Task: estimate the ωB97M-V/SMD//B3LYP-D4 with no outer waters result for the [Ru(C7H3NO4)(H2O)3]⁺ cation in water (distorted octahedral, doublet, ligand bound by 2 carboxyl O and 1 ring N; ligand, in any protonation state: dipicolinate).
Answer: ligand ring N–Ru Wiberg bond order 0.53, Wiberg bond order of the Ru–O(carboxyl) bond 0.47, minimum ruthenium–water Wiberg bond index 0.28 and highest WBI among the Ru–H2O bonds 0.35

Task: estimate the ωB97M-V/SMD//B3LYP-D4 with no outer waters result for aqueous [Ru(C5H5N)(H2O)5]³⁺ (octahedral, doublet, ligand bound by 1 ring N; ligand, in any protonation state: pyridine).
Answer: ligand ring N–Ru Wiberg bond order 0.49, minimum ruthenium–water Wiberg bond index 0.28 and highest WBI among the Ru–H2O bonds 0.41